Calculated properties

monoclinic Ti₄PAsBiSb in No. 10, +1.5% equibiaxial strain in (001) by LAK → electronic density of states near the Fermi level (within about 0.2 eV) 0.609 states/eV per atom
rhombohedral LaAuPdIn in No. 160 by PET-OMat-S (machine-learned potential) → volume per atom 23.6 Å^3/atom
orthorhombic Ba₃SrZnAu in No. 25 by r²SCAN+D4+SOC → electronic density of states near the Fermi level (within about 0.4 eV) 1.116 states/eV per atom
monoclinic Rb₂Ag₂ThO₄ in No. 12 by LDA → volume per atom 18.4 Å^3/atom